Computed values

Within r2SCAN, an O atom (bonded to 1 In and 2 Zn; 2.59 Å from the defect) at interstitial H (charge +1; as a hydroxyl; nearest metals Zn at 2.4 Å, In at 2.5 Å, Zn at 2.6 Å, Ga at 3.3 Å and Ga at 3.7 Å) in low-density amorphous InGaZnO4 (4.75 g/cm³) (remark: not checked against measurements; a learned potential made the glass; without the cell's charged background, about 0.2 eV higher per unit of positive charge; with the core hole its sign may differ) is found to have an O 1s binding energy shift in the initial-state approximation, relative to the O mean in the pristine film of -0.44 eV and a change in the atom's initial-state O 1s binding energy on introducing the defect of 0.18 eV.